According to SevenNet-0+D3(BJ) (machine-learned potential), ZrS2Br2 (C2/m) has a lowest optical phonon at the zone centre (negative if imaginary) of 51.86 cm⁻¹.